Computed values

Q: What does HSE06 give for carbon on the oxygen site complexed with the oxygen vacancy in monoclinic hafnium oxide (P2₁/c)?
A: The metastable E(2+/+) - E_VBM is 2.41 eV, the metastable E_CBM - E(2+/+) is 3.28 eV, the metastable E(+/0) - E_VBM is 2.29 eV and the metastable E_CBM - E(+/0) is 3.40 eV.